Task: estimate the hybrid DFT (HSE06) result for the (In_Ga–Cd_Ga) defect complex in alpha-GaN (charge +1, spin 1, about C1 symmetry, nucleus: Ga with 4 N at 1.93 to 1.94 Å, 3.89 Å from the atom with the most spin) (remark: the sign means little, as η is near 1).
Answer: ⁶⁹Ga quadrupole coupling constant 7.30 MHz and electric field gradient asymmetry parameter 0.92